Simulation summary

Crystal & Space group & Functional & Remark & Enthalpy of mixing ΔH$_{mix}$ from the Pmmm end members Sc$_3$InN$_4$ and Al$_3$InN$_4$ [meV/atom] \\
\hline
ScAl$_2$InN$_4$ & Pmmm & PBE & doubtful: it includes the strain energy of another functional's geometry & 116.6 \\